AlBN2 (space group Pmn21), (100) biaxial strain, ε = +2% | DD-RSH-CAM | calculated energy band gap: 6.12 eV
ZrFeRhGa (space group F-43m), (001) biaxial strain, ε = +0.75% | DFT (PBEsol) | calculated energy band gap: 0.00 eV
KInCl3 (space group R3), +1% biaxial strain in the (0001) plane, other dimensions held | evGW0@r²SCAN | calculated energy band gap: 4.69 eV
La3In2Ga (space group P-3m1) | hybrid DFT (HSE06) | calculated energy band gap: 0.00 eV
zinc-blende CdTe | TASK | calculated energy band gap: 1.91 eV; vs observed: band gap = 1.5 eV (zinc blende)
SrCa3Te2S2 (space group Cmmm), -0.75% biaxial strain in the (001) plane | r²SCANh+SOC | calculated energy band gap: 2.58 eV
MgLaAgSi2 (space group F222) | hybrid DFT (HSE06) | calculated energy band gap: 0.00 eV
Hg3Zn4Se7 (space group I-4m2), lattice fixed to that of Hg3Zn4S7 | SCAN | calculated energy band gap: 0.70 eV
ordered HfS0.5SeTe0.5 (space group P3m1) | HSE06+D3(BJ) | calculated energy band gap: 0.00 eV
Ti6PtGa (space group Pm-3) | LDA+SOC | calculated energy band gap: 0.00 eV
CaYIr2Ga (space group Imm2) | hybrid DFT (HSE06) | calculated energy band gap: 0.00 eV
CaAuH3 (space group R3m) | HSE12s | calculated energy band gap: 0.98 eV
In3B2As5 (space group Imm2) | DFT (LDA) (remark: doubtful: the gap is so narrow that the bands may be crossed or inverted) | calculated energy band gap: 0.08 eV
zinc-blende CdSe (space group F-43m) | GLLB-SC | calculated energy band gap: 1.38 eV; vs observed: band gap = 1.7 eV (zincblende, 300 K)
ordered CsGaSe0.5Te1.5 (space group C2) | PBE0+SOC | calculated energy band gap: 2.68 eV
Mg2Zn4S2TeSe3 (space group C2) | hybrid DFT (HSE06) | calculated energy band gap: 2.55 eV
SrLa2S2H4 (space group I4/mmm) | hybrid DFT (HSE06) | calculated energy band gap: 2.02 eV
Zn7Se4S2Te (space group Cm), +3.6% shear strain between [001] and [010] | hybrid DFT (HSE06) | calculated energy band gap: 1.85 eV
InSe (space group P-1) | DFT (LDA) | calculated energy band gap: 0.48 eV; vs observed: InSe (rhombohedral, R3m): band gap = 1.32 eV (indirect)
Pb3SnS4 (space group Amm2), (001) biaxial strain, ε = +1.6% | hybrid DFT (HSE06) | calculated energy band gap: 1.52 eV
Na2LiRhH6 (space group P-3m1), (0001) biaxial strain, ε = +1.6% | TASK | calculated energy band gap: 4.32 eV
Mg7In (space group Fm-3m) | AM05 | calculated energy band gap: 0.00 eV
BaZnInGa2 (space group Imm2) | hybrid DFT (HSE06) | calculated energy band gap: 0.00 eV
Sc2TiSnO7 (space group Cm) | DFT (PBEsol) | calculated energy band gap: 4.13 eV